Computed values

An O atom (bonded to 1 Ga and 2 Zn; 3.39 Å from the defect) at interstitial H (charge +1; as a hydroxyl; nearest metals Zn at 2.3 Å, Zn at 2.3 Å, Zn at 2.6 Å, Zn at 2.6 Å and In at 2.8 Å) in amorphous InGaZnO4 was studied in r2SCAN (remark: not checked against measurements; a learned potential made the glass; without the cell's charged background, about 0.2 eV higher per unit of positive charge; with the core hole its sign may differ), where its initial-state O 1s core-level binding energy shift relative to the O average in the defect-free film equals -0.42 eV and its change in the atom's initial-state O 1s binding energy on introducing the defect equals 0.03 eV.